Calculated properties

In the lab, Bi2 Se1 Te2 (kawazulite, R-3m) shows a density of 8.08 g/cm³ (calculated from X-ray cell). Bi2 Se1 Te2 [P21/m, No. 11] was studied in DFT-HSE06, where its lattice parameter a equals 6.425 Å, its lattice parameter b equals 4.358 Å, its c equals 12.24 Å, its mass per unit volume equals 7.417 g/cm3, its mean distance to the closest neighbouring atom equals 2.887 Å and its β angle of the conventional unit cell equals 100.8 deg.
the Fe1 Mn4 Ti5(101) surface [P4/mmm, No. 123] (5.8 Å thick film) was studied in PET-OMat-S (machine-learned potential), where its surface energy equals 2.34 J m-2.
CrTi2ZrN4 [P4/mmm] was studied in OFR2, where its DOS near E_F (about ±0.4 eV) equals 0.415 states/eV per atom, its spin polarization around the Fermi energy equals 0.95 % and its largest single-site spin moment (m_max) equals 2.573 Bohr magnetons.
Within r2SCAN+D3(BJ), a neutral Cu interstitial in MgSnO2 [Aem2] (32-atom cell, from the pure elements) is found to have an E_f of 1.93 eV.
The (010) surface of W2Mo2Co [Cm] (9.4 Å film) was studied in DFT-r2SCAN, where its mean distance to the closest neighbouring atom equals 2.566 Å, its extent of the slab's atomic coordinates along the surface normal equals 7.591 Å and its shortest interatomic contact equals 2.517 Å.
The (110) surface of Ti3Al7 [C2/m] (11.2 Å film) was studied in DFT-HSE06 (remark: doubtful: it includes the strain energy of another functional's geometry), where its surface energy equals 1.84 J m-2.
A nickel dopant on an antimony site (3-fold site) in As1 S2 Sb2 [C2/m, No. 12] (1/12 substitution) was studied in DFT-r2SCAN, where its calculated HOMO-LUMO energy gap ΔE_HL equals 0.000 eV.
A beryllium dopant on a copper site in Ba2 Cu1 O3 [Immm, No. 71] (1/5 substitution) was studied in DFT-r2SCAN (remark: doubtful: a missing or small moment may come from starting with too little spin, or none), where its DOS near E_F (about ±0.4 eV) equals 0.059 states/eV per atom.
Within DFT-PBEsol, Fe3 Mn2 [C2/m, No. 12] is found to have an E_form of 0.06 eV atom⁻¹.
A cadmium dopant on an aluminum site in Al1 La4 Sn3 [Pmm2, No. 25] (1/4 substitution) was studied in DFT-r2SCAN, where its DOS near E_F (about ±0.4 eV) equals 0.814 states/eV per atom.
Within DFT-r2SCAN, a neutral rhodium antisite on the copper site (site 1 of 2) in Cu2 Rh1 Ta1 [I-4m2, No. 119] (36 atoms/cell) is found to have an average outward displacement of the defect's nearest neighbors of 0.012 Å and a maximum host-atom displacement of 0.064 Å.
the Pt1 V7(100) surface [I4/mmm, No. 139] (4.2 Å thick film) was studied in DFT-HSE06 (remark: doubtful: it includes the strain energy of another functional's geometry), where its surface energy equals 2.88 J m-2.
Within HSE06+D3(BJ), a sheet of BiSbSeTe2 [R-3m] (2 layers) is found to have an E_vac − E_VBM of 5.36 eV.
Within MACE-MPA-0 (machine-learned potential), a neutral arsenic antisite on the indium site (site 4 of 7) in As4 In7 P1 Sb2 [P1, No. 1] (28-atom host supercell, chemical potentials taken from the elemental phases) is found to have an E_f of 1.28 eV.
Within EAM (force field), Co10 Ni3 Pt3 [Imm2, No. 44] is found to have a Hill-averaged shear modulus G_H of 57.73 GPa, a Hill-averaged Young's modulus of 156.9 GPa, a frequency of the highest optical mode at Γ in the computed cell of 294.9 1/cm, a ΔH_mix relative to Co5Pt3 (Cmmm) and Co5Ni3 (Cmmm) of -13.89 meV per atom, a ν_H of 0.359 and a longitudinal wave velocity of the polycrystalline aggregate of 4.654 km/s.
Within DFT (LDA), the Ga2 Pd1 Sr1(11-20) surface [R-3m, No. 166] (10.8 Å thick film) is found to have a DOS near E_F (about ±0.2 eV) of 0.744 states/eV per atom.